With PBEsol ΔSCF on HSE06 geometries, we obtain for a Si atom (bonded to 3 Si at 2.33 to 2.38 Å; 2.1 Å from the defect's centre; 3.0 Å into the Si from the interface) at a Si vacancy (charge -2; 2.9 Å into the Si from the interface) in a stack of SiO2 on Si(110) (remark: atoms' shifts narrowly missed their lab check; one small model of the interface; the frozen core made Si's shifts 12% too large in test molecules) a Si 2p core-level shift relative to the same atom in the defect-free structure of -1.11 eV, a Si 2p core-level shift in the initial-state approximation, with respect to the same atom in the absence of the defect of -0.92 eV and a final-state (screening) contribution to the Si 2p binding energy shift relative to the same atom in the defect-free structure of -0.19 eV.
With PBEsol ΔSCF on HSE06 geometries, we obtain for a Si atom (bonded to 3 O at 1.61 to 1.63 Å and 1 Si at 2.35 Å; 1.3 Å from the defect's centre; 4.8 Å into the amorphous SiO2 from the interface) at an O vacancy (charge 0; 4.4 Å into the amorphous SiO2 from the interface) in a stack of SiO2 on a 4H-SiC(11-20) substrate (remark: atoms' shifts narrowly missed their lab check; one small model of the interface; the frozen core made Si's shifts 12% too large in test molecules; includes this model's interface dipole) a ΔEB(Si 2p) relative to the mean EB inside the 4H-SiC without the defect of 1.85 eV, a silicon 2p chemical shift excluding final-state screening, referred to the average photoemission line inside the defect-free SiC (4H polytype) of 0.61 eV and a Si 2p binding energy shift due to final-state effects, relative to the average inside the 4H-SiC with the defect absent of 1.24 eV.
Calculations on a Si atom (bonded to 1 Cl at 2.08 Å, 2 Ge at 2.34 Å and 1 Si at 2.46 Å; bonded to the added Cl; 0.8 Å into the Si0.75Ge0.25 from the Si0.75Ge0.25/SiO2 interface at the channel's lower face) at a Si dangling bond (backed by two Ge and one Si) with added Cl (charge 0; 0.1 Å into the Si0.75Ge0.25 from the Si0.75Ge0.25/SiO2 interface at the channel's lower face) in a stack of HfO2/SiO2/strained-Si0.75Ge0.25(001) stack (Si in-plane lattice parameter) with HSE06 ΔSCF (remark: atoms' shifts narrowly missed their lab check; one small model of the interface; the alloy is an ordered stand-in; the frozen core made Si's shifts 12% too large in test molecules) yield a Si 2p BE shift (reference: mean line position inside defect-free Si0.75Ge0.25) of 0.76 eV.